compound	space group	case	theory	remark	result
initially bare CoSi2(111), ending in a Si-Co-Si trilayer, after adsorbing 16.4 H per nm²	-	1.10 nm² supercell	rev-vdW-DF2//r²SCAN+rVV10	-	work function 4.73 eV; ΔWF vs. unmodified surface -0.57 eV
layer of atomic iodine adsorbed on silicon-terminated HfSi(210) (cell axes ordered b < c < a)	-	supercell area of 1.07 nm²	rev-vdW-DF2	-	WF at 3.7 per nm² 4.77 eV; average Bader charge per adsorbate at a coverage of 3.7 nm⁻² -0.49 e; WF at 4.7 per nm² 5.13 eV; average Bader charge per adsorbate at a coverage of 4.7 nm⁻² -0.46 e; WF at 5.6 per nm² 5.20 eV; average Bader charge per adsorbate at a coverage of 5.6 nm⁻² -0.44 e
an adlayer of Cp on Al-terminated Al3Ta(110)	-	1.86 nm² cell	rev-vdW-DF2	-	WF at 5.4 per nm² 4.38 eV
CH3O adsorbate layer on the mixed Si–Ti termination of C54 TiSi2(131) (axis convention a < b < c)	-	supercell area of 1.11 nm²	rev-vdW-DF2	the surface itself rearranges; at best metastable in rev-vdW-DF2; may be far too high, as forms that rebuild the surface were set aside	WF at 12.7 per nm² 2.65 eV; average Bader charge per adsorbate at a coverage of 12.7 nm⁻² -0.78 e; WF at 13.6 per nm² 2.59 eV; average Bader charge per adsorbate at a coverage of 13.6 nm⁻² -0.76 e
Ag(111) surface carrying 1.2 adsorbed chlorine atoms per nm², with no termination before adsorption	-	0.86 nm² supercell	r²SCAN+rVV10	this method missed its lab check on level shifts	work function 4.88 eV; ΔWF vs. unmodified surface 0.37 eV
Ru(0001) surface carrying 4.0 adsorbed oxygen atoms per nm², with no termination before adsorption	-	0.76 nm² supercell	r²SCAN+rVV10	this method missed its lab check on level shifts	work function 5.28 eV; ΔWF vs. unmodified surface 0.20 eV
magnesium film strained to the in-plane lattice constant of bare cubic TaN(100)	-	1 ML thick	r²SCAN+rVV10	depends on the slab's thickness, as the crystal is unstable; a soft, vacancy-free slab, unlike the real crystal; the slab's layers can slide, which moves energies by 0.2 eV	work function 3.57 eV; shortest distance between the first layer and substrate N atoms 2.16 Å; top-layer spin magnetic moment per atom (Hirshfeld, absolute value) 0.00 Bohr magnetons
AlMo3	Pm-3n	free-standing 0.93 nm thick (100) film, 7-atomic-layer film, mixed Al–Mo termination at each surface	DFT (r2SCAN)	this method missed its lab check on elements' work functions	work function 4.70 eV
NiSi	Pnma	free-standing 1.11 nm thick (001) film, 16-atomic-layer slab, Si-terminated on both sides, unrelaxed spacing of 0.59 Å to the subsurface Ni layer	RPBE on rescaled r²SCAN geometries	this method missed its lab check on elements' work functions	work function 4.37 eV
TiN	Fm-3m	free-standing 0.48 nm diameter [100] nanowire, 8 atoms per repeat, as Ti4N4	PBEsol on rescaled r²SCAN geometries	this method missed its lab check on elements' work functions	work function 2.73 eV
AlNi	Pm-3m	free-standing 1.21 nm thick (110) film, slab of 6 atomic layers, ordered H adlayer (8.6 atoms/nm²) on the top surface	RPBE on rescaled r²SCAN geometries	this method missed its lab check on elements' work functions	WF (avg. of top and bottom faces) 4.42 eV
W	Im-3m	free-standing 1.04 nm diameter [110] nanowire, 24 atoms in one repeat length	DFT (r2SCAN)	this method missed its lab check on elements' work functions; magnetic here, unlike the bulk, perhaps spuriously	work function 4.34 eV